Simulation summary

Q: What does r2SCAN meta-GGA give for La<sub>3</sub>Pd<sub>4</sub>Si<sub>4</sub> (Immm)?
A: The CIELAB lightness L* is 68, the CIELAB red-green coordinate a* is 7, the b* is 0.00 and the C* value in CIELAB color space is 7.

In the lab, SrTi(PO4)2 (C2/c) shows a density of 3.492 g/cm³ (single crystal, 298 K, X-ray density, single-crystal X-ray diffraction).
Q: What does r2SCAN meta-GGA give for SrTi(PO<sub>4</sub>)<sub>2</sub> (C2/c)?
A: The shear modulus is 49.7 GPa, the E is 122 GPa, the Poisson's ratio (μ) is 0.23, the crystal density is 3.47 g/cm^3, the bulk modulus −V(∂P/∂V) is 67.3 GPa and the universal anisotropy is 0.73.